With r2SCAN, we obtain for tetragonal Ti2GeO6 in I4_1/amd, No. 141 a net magnetic moment of 0.00 μB per atom. Calculations on monoclinic Ba4CeMn3(PO4)8 in C2/m, No. 12 with HSE06 (remark: the magnetic order is undecided) yield a net magnetic moment of 0.06 μB per atom. Calculations on Dy2O3 in Pnma with r2SCAN (remark: 4f moments left out) yield a net magnetic moment of 0.00 μB per atom. With r2SCAN, we obtain for cubic TiMnIr2 in Fm-3m, No. 225 a net magnetic moment of 1.23 μB per atom. With r2SCAN+rVV10, we obtain for rhombohedral CsPt2Al2 in R-3m, No. 166 a net magnetic moment of 0.00 μB per atom. With r2SCAN, we obtain for Ac2TiO5 in P21/c a net magnetic moment of 0.00 μB per atom. Calculations on monoclinic Na2(NH3)2Te in C2/m, No. 12 with vdW-DF3-opt2 yield a net magnetic moment of 0.00 μB per atom. Calculations on trigonal Sr2Ag7Se6 in P-31m, No. 162 with r2SCAN yield a net magnetic moment of 0.00 μB per atom. Calculations on orthorhombic CuSiB6 in Cmce, No. 64 with r2SCAN yield a net magnetic moment of 0.00 μB per atom. With r2SCAN, we obtain for orthorhombic Sc2TiWN4 in Pmmn, No. 59 a net magnetic moment of 0.00 μB per atom. Calculations on rhombohedral Cu3Nb4O11 in R-3c, No. 167 with r2SCAN (remark: the magnetic order is undecided) yield a net magnetic moment of 0.05 μB per atom. Calculations on BC8 tin with r2SCAN+rVV10 yield a net magnetic moment of 0.00 μB per atom. Calculations on cubic samarium oxide with r2SCAN (remark: 4f moments left out) yield a net magnetic moment of 0.00 μB per atom. With r2SCAN, we obtain for hexagonal LiY5Al3 in P6_3/mcm, No. 193 (remark: the magnetic order is undecided) a net magnetic moment of 0.06 μB per atom. With r2SCAN, we obtain for Pb10Ir6O27 in R3m a net magnetic moment of 0.00 μB per atom. Calculations on monoclinic SnSi20As24 in C2/m, No. 12 with r2SCAN+rVV10 yield a net magnetic moment of 0.00 μB per atom. With r2SCAN, we obtain for orthorhombic Hf3Ni2Ge3 in Cmcm, No. 63 a net magnetic moment of 0.00 μB per atom. With r2SCAN+rVV10, we obtain for tetragonal aluminum tantalate in I4_1md, No. 109 a net magnetic moment of 0.00 μB per atom. With r2SCAN, we obtain for trigonal Li2Co12Ni7 in P3m1, No. 156 (remark: the magnetic order is undecided) a net magnetic moment of 1.25 μB per atom. Calculations on tetragonal CaAs2O4 in P4_2/mbc, No. 135 with r2SCAN yield a net magnetic moment of 0.00 μB per atom. Calculations on triclinic Mg11BeSnSi11As24 in P1, No. 1 with r2SCANh yield a net magnetic moment of 0.00 μB per atom. With r2SCAN, we obtain for orthorhombic zirconium diarsenide in Pnnm, No. 58 a net magnetic moment of 0.00 μB per atom. With r2SCAN, we obtain for orthorhombic Zr2TiSi4SbSe in Amm2, No. 38 a net magnetic moment of 0.00 μB per atom. With r2SCAN+rVV10, we obtain for K8Hg2In5VTe16 in Cmm2 (remark: the magnetic order is undecided) a net magnetic moment of 0.02 μB per atom. Calculations on monoclinic Hf2TeO6 in P2_1, No. 4 with r2SCAN yield a net magnetic moment of 0.00 μB per atom. Calculations on LiBaSr6Zn2Ti2N9 in P4/nmm with r2SCAN yield a net magnetic moment of 0.00 μB per atom. With r2SCAN, we obtain for orthorhombic lithium metasilicate in Cmc2_1, No. 36 a net magnetic moment of 0.00 μB per atom. Calculations on tetragonal La2BiInO7 in P4_122, No. 91 with r2SCAN yield a net magnetic moment of 0.00 μB per atom. With r2SCAN, we obtain for orthorhombic tin tungstate a net magnetic moment of 0.00 μB per atom. With r2SCAN, we obtain for cubic VRh4Zn3 in Im-3m, No. 229 (remark: the magnetic order is undecided) a net magnetic moment of 0.07 μB per atom. With optB86b-vdW, we obtain for rhombohedral Tl2CaTe2 in R-3m, No. 166 a net magnetic moment of 0.00 μB per atom. Calculations on Y2Sc2O4(OH)2Se in Amm2 with vdW-DF-cx yield a net magnetic moment of 0.00 μB per atom.